| crystal | system | theory | remark | unsigned quadrupolar coupling C_Q of the ²H nucleus, average of 14 sites [MHz] | magnitude of the ²H NQCC C_Q, lowest of 14 sites [MHz] | ²H quadrupole coupling e²qQ/h (C_Q), largest magnitude among 14 sites [MHz] | 1σ scatter of absolute ²H C_Q values over 14 sites [MHz] | site-averaged ²H quadrupolar coupling magnitude abs(C_Q) over 5 sites bonded to 2 In [MHz] | site-averaged ²H quadrupolar coupling magnitude abs(C_Q) over 3 sites bonded to 3 In [MHz] |
|---|---|---|---|---|---|---|---|---|---|
| amorphous oxide of In and Zn in the atomic ratio 1:1 | H on metal at an O vacancy holding two H (charge 0) | HSE06 on r²SCAN geometries | such values missed their lab check, which had only other elements; a learned potential made the glass; some sites aren't minima in HSE06; some sites include a lasting rearrangement of the glass | 0.059 | 0.038 | 0.094 | 0.015 | 0.065 | 0.050 |